First-principles data

## amorphous In-Ga-Zn oxide (In:Ga:Zn = 3:2:1), In atom (bonded to 5 O; to 6 O without the defect; 2.45 Å from the defect) at an O vacancy (charge +2; the missing O was bonded to 4 In; nearest metals In at 2.2 Å, In at 2.4 Å, In at 2.5 Å, In at 2.5 Å and In at 3.0 Å)
LAK on r²SCAN geometries results
remark: such values missed their lab check, which had only other elements; a learned potential made the glass
quadrupole coupling C_Q of ¹¹⁵In: -255 MHz

## Mg-doped monoclinic HfO₂ (P21/c) with Mg on 6.25% of cation sites and charge-compensating vacancies on 3.12% of O sites, clamped to the polar phase's (111) plane at -2% biaxial strain, in its own lowest orientation, one quasi-random Hf30Mg2O62 cell
LDA results
remark: not checked against measurements; the monoclinic phase is strongly distorted
shortest edge of the pseudocubic cell: 4.994 Å
middle edge of the pseudocubic cell: 5.070 Å
longest edge of the pseudocubic cell: 5.218 Å